Simulation summary

| compound | symmetry | case | functional | remark | surface formation energy [J/m^2] |
|---|---|---|---|---|---|
| Li₃SrTa₄O₁₂(2 1 1) surface | Im3̄, #204 | - | r²SCAN+rVV10 | - | 1.55 |
| TiMnCo₄Zn₂(1 1 3) surface | P4/mmm, #123 | - | GGA-PBEsol | - | 2.63 |
| SrPt₂Si(101̄7) surface | R3̄m, #166 | - | r²SCAN | perhaps lowered by a distortion | 1.05 |
| Cr₂Mn₃As₃(0 0 1) surface | I4/mmm, #139 | - | r²SCAN | - | 0.68 |
| AlSbTe | Pnma | (001) surface | r²SCAN+rVV10 | - | 0.14 |
| NbO2 | P21/c | (010) surface | r²SCAN+rVV10 | - | 1.40 |
| B₆TeO₁₂(011̄2) surface | R3̄, #148 | - | r²SCAN | perhaps lowered by a distortion | 0.74 |
| CoTiTe(3 1 1) surface | F4̄3m, #216 | without spin polarization | LDA | - | 1.11 |
| Mg₂CdAs₂(1 1 2) surface | I4₁/acd, #142 | - | r²SCAN | - | 0.50 |
| ZrB₁₂(1 0 0) surface | Fm3̄m, #225 | - | r²SCAN | - | 2.63 |
| NbCuGa₂(1 0 0) surface | P4/mmm, #123 | - | r²SCAN | - | 1.76 |
| ThSn₂O₆(0 1 0) surface | C2/m, #12 | - | r²SCAN | - | 1.21 |
| BaLaNb₂O₃N₃(0 0 1) surface | Pc, #7 | - | r²SCAN | - | 1.45 |
| TiTa4N6 | P6322 | (11-23) surface | GGA-PBEsol | - | 2.61 |
| cristobalite-type PON(1 0 1) surface | I2₁2₁2₁, #24 | - | r²SCAN | - | 1.27 |
| KV₄O₁₀F(1 1 0) surface | Cmc2₁, #36 | - | r²SCAN | - | 0.26 |
| AgCl₂(1 1 2) surface | I4₁/amd, #141 | - | r²SCAN+rVV10 | perhaps lowered by a distortion | 0.27 |
| NaVCl6 | C2/c | (11-1) surface | r²SCAN+rVV10 | - | 0.12 |
| ordered SnTe₀.₂S₀.₈(0 1 0) surface | Cmc2₁, #36 | - | r²SCAN | - | 0.10 |
| Sr₂Ni₂Cu(0001) surface | P3̄m1, #164 | without spin polarization | r²SCAN | - | 0.34 |
| ordered Cd₀.₂₅Zn₀.₇₅Sb₂(1 1 3̄) surface | C2, #5 | - | r²SCAN | may be polar | 0.43 |
| Mo₃C₂(1 0 1̄) surface | C2/m, #12 | - | LDA | - | 2.15 |
| Cs2BaW2O8 | R-3m | (11-26) surface | r²SCAN | - | 0.33 |
| OsBeGe(1 1 3) surface | P4/nmm, #129 | - | r²SCAN | - | 1.72 |